MgTi2Rh3 (P4/mmm) by PBEsol -> volume 14.6 Å³/atom
Cd2LaS3 (P-3m1, no. 164) by HSE06 -> volume 22.3 Å³/atom
half-Heusler ScPdSb (F-43m) by vdW-DF-C09 -> volume 21.0 Å³/atom
MoFe3Si2 (P4/mmm, no. 123), uniaxial strain ε = -0.8% along [001] by vdW-DF-C09 -> volume 11.1 Å³/atom
CuAuGa2S4 (I-4, no. 82) by PBEsol -> volume 19.5 Å³/atom
B3N2P (I-4m2, no. 119) by PET-OMat-S (machine-learned potential) -> volume 7.7 Å³/atom
AlNbO4 (aluminum niobate) (P2/c, no. 13) by PET-OMAD-S (machine-learned potential) -> volume 10.0 Å³/atom
La2AlGa (Pm) by MACE-MPA-0 (machine-learned potential) -> volume 28.6 Å³/atom